DFT results

Within B2GP-PLYP-D3(BJ)//ωB97X-D3(BJ), the gas-phase electron-impact dissociative ionization SiF2(NH2)2 + e⁻ → NH2⁺ + SiF2(NH2) + 2e⁻ (remark: not checked against measurements) is found to have a minimum energy thermochemically required for the reaction at 0 K of 16.06 eV.

Nitrogen-site silicon in wurtzite gallium(III) nitride (net spin moment: 1 μB for charge 0, 0 μB for charge -1) was studied in HISS (remark: from an extrapolated curve; such barriers missed their lab check, and real ones can be far lower), where its classical barrier for hole capture at charge state -1 (configuration-coordinate diagram) equals 1.17 eV.

The complex formed by a hydrogen interstitial and hafnium-site tin in monoclinic hafnium dioxide (charge 0, spin 1/2, about C1 symmetry, nucleus: H with 1 O at 0.97 Å and 1 Hf at 2.38 Å, part of the defect, 2.67 Å from the atom with the most spin) was studied in hybrid DFT (HSE06) (remark: this charge is never the stable one), where its weakest principal component of the ¹H hyperfine interaction equals 3.92 MHz, its intermediate-magnitude principal value of the ¹H hyperfine tensor equals -4.34 MHz and its largest-magnitude eigenvalue of A(¹H) equals -9.81 MHz.

Within RPBE//rev-vdW-DF2, the reaction SiCl* + H* → HCl* + Si* on Si-terminated C54-TiSi2(111) (remark: not checked against measurements; the surface itself rearranges) is found to have a reaction energy E_rxn, non-interacting separate adsorbates of 0.86 eV.

HfO2:Sc (6.25 cat%) in the monoclinic P21/c phase with compensating V_O on 1.56% of sites (on a (001) polar-phase template at +1% epitaxial strain, in its own energetically favored orientation, one Hf30Sc2O63 quasirandom configuration) was studied in DFT-LDA (remark: not checked against measurements), where its average clamped static dielectric constant equals 17.8, its static relative permittivity perpendicular to the film plane, strain held fixed, long axis along the normal and twofold axis lying in the plane equals 14.9, its ε∞ (mean) equals 4.96, its lowest eigenvalue of the clamped static dielectric tensor equals 14.6, its median principal value of the static relative permittivity tensor, constant strain equals 19.0 and its highest principal static relative permittivity at constant strain equals 19.6.

an La atom inserted into amorphous TaN (initially placed in the largest voids and relaxed, averaged over sites) was studied in RPBE on r2SCAN geometries (remark: the same calculation in r2SCAN missed its lab check; a learned potential made the glass; other atoms move most in some hops; some hops end in hardly any well; single hops understate the barrier to diffusion), where its minimum migration energy for one hop equals 2.21 eV and its E_sol at the saddle point of the easiest hop, referenced to bulk La equals 2.13 eV.

the aqueous cleavage of the B-O bond of B(OH)2-OB(OH)2 (a cluster model of B2O3) by water (helped by H3PO4) (3 further explicit waters, etchant at 1 mol/L, associative path) was studied in ωB97M-V/C-PCM//B3LYP-D4 (remark: this method missed its lab check), where its maximum Gibbs energy rise from the reactants or any minimum to a later transition state at 25 °C equals 41.7 kJ mol⁻¹ and its decadic logarithm of the Eyring–Polanyi rate per bond in s⁻¹ at 25 °C with etchant at 1 mol dm⁻³ equals 5.5.

Within PBEsol ΔSCF on r2SCAN+rVV10 geometries, Si0.5Ge0.5(100)-(2×1), with one H on each dimer atom (remark: one random arrangement of the alloy; a 3p hole stands in for the 3d one) is found to have a Ge 3d5/2 core-electron binding energy (CEBE) in the slab interior at ~4 Å depth, referred to vacuum and anchored to one measured line of 33.69 eV.

the formation of [VOF(OH)2] and H2O from [VO(OH)3] and HF in aqueous solution was studied in DLPNO-CCSD(T)/CBS//B3LYP-D4 plus ωB97M-V/SMD solvation with no outer waters (remark: not checked against measurements, and ωB97M-V/SMD's mean absolute error on binding constants is 8.1 log units; a large T1 diagnostic), where its log K at 25 °C equals 5.0.

CH3C(CH3)NH on Si-terminated Mo3Si(110) was studied in detailed balance with unit sticking on rev-vdW-DF2 (remark: this method missed its lab check on binding energies), where its log₁₀ of the desorption rate coefficient in s⁻¹ at 200 °C equals 4.6, its log₁₀ of the desorption rate coefficient in s⁻¹ at 300 °C equals 7.0 and its log₁₀ of the desorption rate coefficient in s⁻¹ at 400 °C equals 8.7.

Within HSE06 on r2SCAN geometries, an In atom (bonded to 6 O; 3.57 Å from the defect) at an O vacancy (charge 0; the missing O was bonded to 2 In and 1 Ga; nearest metals Ga at 1.8 Å, In at 2.1 Å, In at 2.6 Å, In at 3.1 Å and In at 3.2 Å) in amorphous indium gallium zinc oxide with an atomic ratio of In:Ga:Zn = 10:1:1 (remark: such values missed their lab check, which had only other elements; a learned potential made the glass; it may ionize in a larger cell) is found to have a ¹¹⁵In C_Q of -216 MHz.

Within DFT (r2SCAN), a Zn atom (bonded to 4 O; 3.62 Å from the defect) at an O vacancy holding one H (charge +1; as H on metal; the missing O was bonded to 2 In and 2 Ga; nearest metals Ga at 1.9 Å, In at 2.2 Å, Ga at 2.6 Å, In at 2.8 Å and In at 3.5 Å) in amorphous InGaZnO4 generated with a cooling rate of 270 K/ps (remark: such values missed their lab check; a learned potential made the glass) is found to have a nuclear quadrupole coupling constant C_Q of ⁶⁷Zn of 14.1 MHz and a ηQ of 0.57.

thiophene adsorbed on bare RuO2(110) (coverage 0.85 per nm², intact) was studied in r2SCAN+rVV10 (remark: this method missed its lab check; the slab's magnetism is unchecked; the slab's magnetism is probably much exaggerated), where its E_slab+ads − E_slab − E_ads,free equals -2.25 eV.

Within LC-ωPBE-D3(BJ)/SMD//B3LYP-D4, the aqueous reaction H3PO4 + SiH3(NHSiH3) → SiH3(NH2) + P(O)(OH)2(OSiH3) (undissociated molecules at 1 mol/L in pure water, no explicit solvent) (remark: checked against only a few measurements) is found to have a change in Gibbs energy on reaction at 25 °C of -25.8 kJ mol⁻¹.

Within hybrid DFT (HSE06), regular Ge-Ge bond near the GeO2/Ge(001) interface (1.1 Å into the Ge from interface 1, total charge 0, reaction: Ge-Ge + HF → Ge-F + H-Ge) (remark: one path at one site in one model; not checked against measurements) is found to have an energy barrier from the initial state to the transition state of 2.67 eV, an Ea,rev of 1.27 eV and an energy difference between final and initial states, E_f − Ei of 1.40 eV.

a single gas-phase pair of neutral C and Bi atoms (lowest potential curve found, separated-atom asymptote set to zero) was studied in scalar-relativistic MP2 (remark: not checked against measurements; lacks spin-orbit coupling, which matters here), where its interaction energy ΔE_int at 1.4 Å equals 7.523 eV, its interaction energy ΔE_int at 1.5 Å equals 3.193 eV, its interaction energy ΔE_int at 1.6 Å equals 0.634 eV, its interaction energy ΔE_int at 1.8 Å equals -1.622 eV and its interaction energy ΔE_int at 2 Å equals -2.559 eV.

Within HSE06-D3(BJ)//r2SCAN+rVV10, the reaction O-H* + MoF6 → O-MoF5* + HF at a full inhibitor layer of butylphosphonic acid (bound by BuPO3H2 + OH* → PC4H10O3* + H2O; 5.4 per nm²), less one molecule per cell, on amorphous Al2O3 with 7.2 OH per nm² (1.11 nm² cell) (remark: not checked against measurements; one patch of a glass that a learned potential made; the reference layer relaxed to a lower form; the slab has a lower form) is found to have a transition-state energy relative to the separated reactants of 0.41 eV, a barrier height measured from the adsorbed state of 1.31 eV, a transition-state destabilization by the inhibitor (positive if raised), inhibited minus uninhibited surface at their respective best sites of 1.67 eV, a reaction energy before product desorption, relative to the separated reactants of -0.74 eV and a reaction energy to the fully separated products, referenced to the separated reactants of -0.40 eV.

a WSSe-on-MoSe2 heterobilayer in AbA BaB registry (S-W-Se with S at the interface) (stacking order: bottom → top, anions: uppercase, in-plane lattices: strained to match) was studied in DFT-LDA (remark: not checked against measurements), where its van der Waals gap (distance between facing atomic planes) equals 2.996 Å, its Δφ (electrostatic potential in vacuum, above minus below) equals 631.7 mV, its interlayer shear phonon frequency with the layers treated as rigid equals 18.9 1/cm and its ω_LBM (rigid layers) equals 31.1 1/cm.

Within harmonic transition-state theory on rev-vdW-DF2, the reaction H2* → 2 H* on Rh(111) precovered with 2.5 (EtCp) per nm² (1.57 nm² cell) (remark: this method missed its lab check on clean surfaces' barriers) is found to have a common logarithm of the rate constant of the back reaction in s⁻¹ per site, at 300 °C and unit coverages of 6.7 and a log10 γ (reaction probability per gas-phase collision with the surface, no blocking by the layer, 300 °C) of -1.3.

Within DFT (r2SCAN), an O atom (bonded to 1 Ga and 2 Zn; 3.10 Å from the defect) at an O vacancy holding one H (charge +1; as H on metal; the missing O was bonded to 2 Ga and 2 Zn; nearest metals Zn at 1.6 Å, Zn at 1.9 Å, Ga at 3.1 Å, Zn at 3.1 Å and Ga at 3.2 Å) in Ga-Zn-O in the amorphous phase (Ga:Zn at. ratio 1:1) (remark: not checked against measurements; a learned potential made the glass; includes a lasting rearrangement of the glass; without the cell's charged background, about 0.2 eV higher per unit of positive charge; with the core hole its sign may differ) is found to have an initial-state O 1s core-level binding energy shift relative to the O average in the defect-free film of -0.37 eV and an O 1s BE shift (initial state only, same atom, defective minus pristine) of 0.00 eV.

The complex formed by oxygen-site nitrogen and oxygen-site nitrogen in low quartz (silicon dioxide) (charge -1, spin 1/2, about C1 symmetry, nucleus: N with 2 Si at 1.63 to 1.64 Å, part of the defect, 2.68 Å from the atom with the most spin) was studied in hybrid DFT (HSE06) (remark: HSE06, which gave the structure, may spread the hole too far), where its isotropic hyperfine parameter A_iso of ¹⁴N equals 7.50 MHz, its axial part b of the ¹⁴N hyperfine interaction (A∥ = a_iso + 2b) equals 18.1 MHz, its ¹⁴N quadrupole coupling constant e²qQ/h equals -2.48 MHz, its quadrupolar asymmetry parameter ηQ equals 0.86, its local spin population from Voronoi analysis equals 0.361 electrons and its integrated s spin density inside the atomic PAW sphere equals 0.008 electrons.

O on C's site next to O on C's site in 4H-SiC [P63mc] (4H polytype, charge 0, C1 symmetry, local vibrational mode: the 2nd highest of 2, in a phonon gap) was studied in PBEsol at r2SCAN's lattice (remark: its lab check passed, but had no case like this), where its vibrational frequency in the harmonic approximation equals 656 1/cm.

Within LC-ωPBE-D3(BJ)/SMD//B3LYP-D4, the aqueous reaction H2O + H16Si10 (SMILES [SiH2]1[SiH]2[SiH2][SiH]3[SiH2][SiH]1[SiH2][SiH]([SiH2]2)[SiH2]3) → H18OSi10 (SMILES O[SiH2][SiH]1[SiH2][SiH]2[SiH2][SiH2][SiH2][SiH]([SiH2]1)[SiH2]2) (undissociated solutes at 1 mol L⁻¹ in pure water, no explicit solvent molecules) (remark: checked against only a few measurements) is found to have a change in Gibbs energy on reaction at 25 °C of -14.2 kJ mol⁻¹.

Within RPBE ΔSCF on r2SCAN+rVV10 geometries, a Ga atom (bonded to 3 N) of gaseous tris(dimethylamido)gallium (Ga(NMe2)3) (isolated-molecule calculation) (remark: its lab check passed, but lacked some of these elements; its calibration, in a metal, may not carry over) is found to have a Ga 2p3/2 ionization potential (IP, relative to vacuum, aligned to one experimental line) of 1122.46 eV.

Within HSE06 on r2SCAN geometries, an O atom (bonded to 1 Ga and 3 Zn; 2.84 Å from the defect) at an O vacancy holding one H (charge -1; as H on metal; the missing O was bonded to 1 In, 1 Ga and 1 Zn; nearest metals In at 2.0 Å, Zn at 2.1 Å, Ga at 2.6 Å, Ga at 3.2 Å and Zn at 3.5 Å) in amorphous In-Ga-Zn oxide (In:Ga:Zn = 1:2:1) (remark: such values missed their lab check; a learned potential made the glass; metals trap two of the electrons, and in HSE06 such forms are almost never as stable as charge +1; includes a lasting rearrangement of the glass) is found to have a ¹⁷O QCC (C_Q) of -1.23 MHz.

Within PBEsol on rescaled r2SCAN geometries, a freestanding [110]-oriented nanowire, 0.47 nm in diameter, of nickel disilicide [Fm-3m] (5-atom Ni2Si3 repeat unit, axial transport at 300 K) (remark: not checked against measurements; its moments gain little, and may vanish with more k-points) is found to have a ballistic conductance of 3.00 G₀, an area-specific ballistic conductance G_bal/A of 1.36 ×10¹⁵ S/m², a ballistic conductance per unit area relative to bulk of 2.32, a σ/σ_bulk (same constant τ) of 1.63 and a majority-spin ballistic conductance fraction G_maj/(G_maj + G_min) of 36 %.

Within scalar-relativistic MP2, a single gas-phase pair of neutral Se and Ru atoms (lowest potential curve found, separated-atom asymptote set to zero) (remark: not checked against measurements) is found to have an interaction energy ΔE_int at 0.45 Å of 3146.5 eV, an interaction energy ΔE_int at 0.5 Å of 2243.2 eV, an interaction energy ΔE_int at 0.6 Å of 1196.4 eV, an interaction energy ΔE_int at 0.7 Å of 696.5 eV, an interaction energy ΔE_int at 0.8 Å of 429.2 eV and an interaction energy ΔE_int at 0.9 Å of 270.2 eV.

Ti_Ta substitutional defect in amorphous Ta50C25N25 (mean value over the sites sampled) was studied in DFT (r2SCAN) (remark: not checked against measurements; a learned potential made the glass; sites were chosen for an easy hop of the host's atom), where its dopant–vacancy pair binding energy, adjacent Ta vacancy, positive if attractive equals -0.14 eV, its ΔE‡ for the hop into a neighboring Ta vacancy equals 0.79 eV and its vacancy-assisted diffusion activation energy measured from the Ta self-diffusion value (difference of migration barriers, less the binding to the vacancy) equals -0.42 eV.

Within hybrid DFT (HSE06), a silicon-site vacancy in β-trisilicon tetranitride (charge -3, spin 1/2, about Cs symmetry, nucleus: N with 2 Si at 1.62 Å, 3.04 Å from the atom with the most spin, mean of 2 alike) is found to have an isotropic hyperfine parameter A_iso of ¹⁴N of 4.57 MHz, an axial part b of the ¹⁴N hyperfine interaction (A∥ = a_iso + 2b) of 1.17 MHz, a ¹⁴N quadrupole coupling constant e²qQ/h of 0.94 MHz, a quadrupolar asymmetry parameter ηQ of 0.12, a local spin population from Voronoi analysis of 0.021 electrons and an integrated s spin density inside the atomic PAW sphere of 0.002 electrons.

a Si vacancy near the interface of HfO2/SiO2 on Si0.75Ge0.25(001) strained to Si (7.3 Å into the Si0.75Ge0.25 from interface 1, the upper (001) face of Si0.75Ge0.25 against SiO2, at a site bonded to 2 Ge + 2 Si) was studied in hybrid DFT (HSE06) (remark: one site in one model; not converged with the cell's size; a charge may be bound only by the small cell; an unsure charge correction; this method missed its lab check), where its trap energy ET − EV for the 0/-4 transition, with respect to the Si0.75Ge0.25 valence band equals 0.02 eV, its trap depth below the Si0.75Ge0.25 conduction band edge, 0/-4 transition equals 0.90 eV, its (0/-4) charge transition level above the VBM of amorphous SiO2 equals 4.26 eV, its CTL (0/-4) depth below the a-SiO2 CBM equals 3.21 eV, its (0/-4) charge transition level above the VBM of amorphous HfO2 equals 3.50 eV and its CTL (0/-4) depth below the a-HfO2 CBM equals 2.05 eV.

Within vdW-DF2, MgCp2 adsorbed on Ir(111), with a quarter layer of O in fcc hollows (2×2) (coverage 0.98 per nm², intact) (remark: partly dissociated, with a bond stretched by over 18%) is found to have a shortest interfacial Mg-O bond, adsorbate Mg to substrate O of 2.00 Å.

Within ωB97X-D3(BJ), gaseous PH2(NHtBu)⁺ (doublet, cation of: (tert-butylamino)phosphine) is found to have a zero-point energy of 4.290 eV.